Formula	Case	Functional	Remark	TS Ru···C distance (bond cleavage) [Å]	Magnitude of the imaginary vibrational wavenumber at the saddle point, slab kept rigid [1/cm]	q_Bader(ads) at the TS [e]	E_ZPE(TS) − E_ZPE(IS) [eV]
reaction Ru(tmm)(CO)3* → Ru(CO)3* + tmm* on Ru(0001) precovered with 7.5 H per nm²	1.59 nm² cell, tmm: trimethylenemethane	rev-vdW-DF2	DFT didn't follow the whole path	2.18	126	-1.00	-0.04